TiNb2Mo4Al [No. 166] was studied in hybrid DFT (HSE06) (remark: doubtful: it includes the strain energy of another functional's geometry), where its formation energy equals -0.05 eV per atom. A sheet of ZrSnS3Se [Cm] (1 layer) was studied in DFT (LDA) (remark: doubtful: it includes the strain energy of another functional's geometry), where its formation energy equals -0.93 eV per atom. Zr2VN2 [C2/m] was studied in DFT (PBEsol), where its formation energy equals -1.52 eV per atom. Ag5Cu4 [No. 42] was studied in r²SCAN+SOC (remark: doubtful: it includes the strain energy of another functional's geometry), where its formation energy equals 0.10 eV per atom. La6RhSn2 [No. 189] was studied in SOGGA (remark: doubtful: it includes the strain energy of another functional's geometry), where its formation energy equals -0.57 eV per atom. orthogersdorffite (nickel arsenide sulfide) was studied in hybrid DFT (HSE06) (remark: doubtful: it includes the strain energy of another functional's geometry), where its formation energy equals -0.35 eV per atom. Cd4Zn4Se7Te [No. 156] was studied in DFT (LDA) (remark: doubtful: it includes the strain energy of another functional's geometry), where its formation energy equals -0.52 eV per atom. Cd2Ta2O7 (cadmium pyrotantalate) [No. 12] was studied in r²SCAN-L (remark: doubtful: it includes the strain energy of another functional's geometry), where its formation energy equals -2.36 eV per atom. Within DFT (PBEsol), Lu2Cu2Co2As3P [C2] is found to have a formation energy of -0.61 eV per atom. Within PET-MAD-S 1.6 (machine-learned potential), Cs2Po5 [No. 12] is found to have a formation energy of -0.63 eV per atom. Sc4TaP5 [No. 71] was studied in vdW-DF2, where its formation energy equals -1.30 eV per atom. Fe9PtPd2 [No. 164] was studied in MACE-MPA-0 (machine-learned potential), where its formation energy equals 0.02 eV per atom. GaVO4 (gallium orthovanadate) [No. 30] was studied in vdW-DF2 (remark: doubtful: it includes the strain energy of another functional's geometry), where its formation energy equals -2.27 eV per atom. Within mBEEF, Sc5HfZn6 [Cmmm] (remark: doubtful: it includes the strain energy of another functional's geometry) is found to have a formation energy of -0.37 eV per atom. Within PBEsol+D3(BJ), RbBaBr3 [No. 59] is found to have a formation energy of -2.47 eV per atom. Within MS1, Rb3Tl3Cl2Br4 [No. 8] (remark: doubtful: it includes the strain energy of another functional's geometry) is found to have a formation energy of -1.46 eV per atom. Ir2MnTe6 [No. 12] was studied in PET-OMat-S (machine-learned potential), where its formation energy equals -0.26 eV per atom. Within DFT (r2SCAN), Ga5NPAs3 [No. 8] is found to have a formation energy of -0.38 eV per atom. Within PET-OMat-S (machine-learned potential), HfNb2CN2 [No. 107] is found to have a formation energy of -1.13 eV per atom. InAu3 [Fm-3m] was studied in hybrid DFT (HSE06) (remark: doubtful: it includes the strain energy of another functional's geometry), where its formation energy equals -0.12 eV per atom. Within DFT (LDA), Pd2Si [Fm-3m] (remark: doubtful: it includes the strain energy of another functional's geometry) is found to have a formation energy of -0.65 eV per atom. Measurements on Pd2Si (P-62m) find a formation enthalpy of -240 kJ/mol (298 K). CdCa4O5 [No. 12] was studied in DFT (r2SCAN), where its formation energy equals -2.86 eV per atom. Within rVV10, Pt3S3Te2Se [Cm] is found to have a formation energy of -0.37 eV per atom. Within DFT (r2SCAN), Al2AsSb [No. 6] is found to have a formation energy of -0.40 eV per atom.